HSE06 with spin–orbit coupling run on BiTaO4 in No. 88, p-type carriers finished: 300 K Seebeck coefficient when doped to 1e+18 carriers per cubic centimeter = 667 μV/K, 300 K Seebeck coefficient when doped to 1e+19 carriers per cubic centimeter = 468 μV/K, 300 K Seebeck coefficient when doped to 1e+20 carriers per cubic centimeter = 273 μV/K, 300 K Seebeck coefficient when doped to 1e+21 carriers per cubic centimeter = 95 μV/K
HSE06 with spin–orbit coupling run on Bi4Te3Se3 in No. 8, negative charge carriers (e⁻) finished: 300 K Seebeck coefficient when doped to 1e+18 carriers per cubic centimeter = -331 μV/K, 300 K Seebeck coefficient when doped to 1e+19 carriers per cubic centimeter = -159 μV/K, 300 K Seebeck coefficient when doped to 1e+20 carriers per cubic centimeter = -50 μV/K
r2SCAN with spin–orbit coupling run on orthorhombic-I ZrO2 in Pbca, electrons finished: 300 K Seebeck coefficient when doped to 1e+18 carriers per cubic centimeter = -653 μV/K, 300 K Seebeck coefficient when doped to 1e+19 carriers per cubic centimeter = -455 μV/K, 300 K Seebeck coefficient when doped to 1e+20 carriers per cubic centimeter = -258 μV/K, 300 K Seebeck coefficient when doped to 1e+21 carriers per cubic centimeter = -91 μV/K
HSE06 with spin–orbit coupling run on HgZn3S4 in No. 31, negative charge carriers (e⁻) finished: 300 K Seebeck coefficient when doped to 1e+18 carriers per cubic centimeter = -282 μV/K, 300 K Seebeck coefficient when doped to 1e+19 carriers per cubic centimeter = -113 μV/K, 300 K Seebeck coefficient when doped to 1e+20 carriers per cubic centimeter = -29 μV/K
HSE06 with spin–orbit coupling run on LaYO3 in No. 73, negative charge carriers (e⁻) finished: 300 K Seebeck coefficient when doped to 1e+18 carriers per cubic centimeter = -416 μV/K, 300 K Seebeck coefficient when doped to 1e+19 carriers per cubic centimeter = -225 μV/K, 300 K Seebeck coefficient when doped to 1e+20 carriers per cubic centimeter = -79 μV/K, 300 K Seebeck coefficient when doped to 1e+21 carriers per cubic centimeter = -11 μV/K
HSE06 with spin–orbit coupling run on MgSb2F12 in P-1, electrons finished: 300 K Seebeck coefficient when doped to 1e+18 carriers per cubic centimeter = -460 μV/K, 300 K Seebeck coefficient when doped to 1e+19 carriers per cubic centimeter = -265 μV/K, 300 K Seebeck coefficient when doped to 1e+20 carriers per cubic centimeter = -100 μV/K, 300 K Seebeck coefficient when doped to 1e+21 carriers per cubic centimeter = -23 μV/K
r2SCAN with spin–orbit coupling run on monoclinic BaBiO3 in No. 12, p-type carriers (remark: The undoped crystal's own electrons and holes change the coefficient by 10 μV/K or more up to 10¹⁸ per cm³ at 300 K, up to 10²⁰ at 600 K and up to 10²⁰ at 900 K, and the second set's often at heavier doping and lower temperature too. Those values, of which some even have their sign reversed, hang on the gap, and on giving electrons and holes the same relaxation time. r2SCAN usually makes a gap too narrow. HSE06 gives these bands a gap of 0.59 eV) finished: 300 K Seebeck coefficient when doped to 1e+18 carriers per cubic centimeter = 384 μV/K, 300 K Seebeck coefficient when doped to 1e+19 carriers per cubic centimeter = 433 μV/K, 300 K Seebeck coefficient when doped to 1e+20 carriers per cubic centimeter = 240 μV/K, 300 K Seebeck coefficient when doped to 1e+21 carriers per cubic centimeter = 66 μV/K
HSE06 with spin–orbit coupling run on Hf2TiNi4Sb4 in No. 121, negative charge carriers (e⁻) finished: 300 K Seebeck coefficient when doped to 1e+18 carriers per cubic centimeter = -551 μV/K, 300 K Seebeck coefficient when doped to 1e+19 carriers per cubic centimeter = -354 μV/K, 300 K Seebeck coefficient when doped to 1e+20 carriers per cubic centimeter = -168 μV/K, 300 K Seebeck coefficient when doped to 1e+21 carriers per cubic centimeter = -53 μV/K
r2SCAN with spin–orbit coupling run on LiScP2O7 in No. 4, negative charge carriers (e⁻) (remark: The electrons are so heavy that they may hop rather than move in bands, which the calculation assumes) finished: 300 K Seebeck coefficient when doped to 1e+18 carriers per cubic centimeter = -675 μV/K, 300 K Seebeck coefficient when doped to 1e+19 carriers per cubic centimeter = -477 μV/K, 300 K Seebeck coefficient when doped to 1e+20 carriers per cubic centimeter = -281 μV/K, 300 K Seebeck coefficient when doped to 1e+21 carriers per cubic centimeter = -102 μV/K
HSE06 with spin–orbit coupling run on HfB2O5 in P21/c, holes finished: 300 K Seebeck coefficient when doped to 1e+18 carriers per cubic centimeter = 725 μV/K, 300 K Seebeck coefficient when doped to 1e+19 carriers per cubic centimeter = 527 μV/K, 300 K Seebeck coefficient when doped to 1e+20 carriers per cubic centimeter = 332 μV/K, 300 K Seebeck coefficient when doped to 1e+21 carriers per cubic centimeter = 157 μV/K
HSE06 run on DyCuOSe in P4/nmm, holes finished: 300 K Seebeck coefficient when doped to 1e+18 carriers per cubic centimeter = 588 μV/K, 300 K Seebeck coefficient when doped to 1e+19 carriers per cubic centimeter = 391 μV/K, 300 K Seebeck coefficient when doped to 1e+20 carriers per cubic centimeter = 201 μV/K, 300 K Seebeck coefficient when doped to 1e+21 carriers per cubic centimeter = 61 μV/K
r2SCAN with spin–orbit coupling run on Sr6SbP3 in P21/m, electrons (remark: The undoped crystal's own electrons and holes change the coefficient by 10 μV/K or more up to 10¹⁸ per cm³ at 900 K, and the second set's often at heavier doping and lower temperature too. Those values hang on the gap, and on giving electrons and holes the same relaxation time. r2SCAN usually makes a gap too narrow. HSE06 gives these bands a gap of 1.28 eV) finished: 300 K Seebeck coefficient when doped to 1e+18 carriers per cubic centimeter = -442 μV/K, 300 K Seebeck coefficient when doped to 1e+19 carriers per cubic centimeter = -272 μV/K, 300 K Seebeck coefficient when doped to 1e+20 carriers per cubic centimeter = -176 μV/K, 300 K Seebeck coefficient when doped to 1e+21 carriers per cubic centimeter = -68 μV/K
HSE06 with spin–orbit coupling run on K4Na2TeO6 in No. 14, negative charge carriers (e⁻) finished: 300 K Seebeck coefficient when doped to 1e+18 carriers per cubic centimeter = -388 μV/K, 300 K Seebeck coefficient when doped to 1e+19 carriers per cubic centimeter = -199 μV/K, 300 K Seebeck coefficient when doped to 1e+20 carriers per cubic centimeter = -61 μV/K
HSE06 with spin–orbit coupling run on LaY15O24 in No. 5, negative charge carriers (e⁻) finished: 300 K Seebeck coefficient when doped to 1e+18 carriers per cubic centimeter = -413 μV/K, 300 K Seebeck coefficient when doped to 1e+19 carriers per cubic centimeter = -222 μV/K, 300 K Seebeck coefficient when doped to 1e+20 carriers per cubic centimeter = -74 μV/K
HSE06 with spin–orbit coupling run on Na2GeS3 in No. 14, p-type carriers finished: 300 K Seebeck coefficient when doped to 1e+18 carriers per cubic centimeter = 508 μV/K, 300 K Seebeck coefficient when doped to 1e+19 carriers per cubic centimeter = 312 μV/K, 300 K Seebeck coefficient when doped to 1e+20 carriers per cubic centimeter = 135 μV/K, 300 K Seebeck coefficient when doped to 1e+21 carriers per cubic centimeter = 41 μV/K
r2SCAN with spin–orbit coupling run on KAlMo2O8 in No. 164, negative charge carriers (e⁻) (remark: The electrons are so heavy that they may hop rather than move in bands, which the calculation assumes) finished: 300 K Seebeck coefficient when doped to 1e+18 carriers per cubic centimeter = -810 μV/K, 300 K Seebeck coefficient when doped to 1e+19 carriers per cubic centimeter = -612 μV/K, 300 K Seebeck coefficient when doped to 1e+20 carriers per cubic centimeter = -413 μV/K, 300 K Seebeck coefficient when doped to 1e+21 carriers per cubic centimeter = -216 μV/K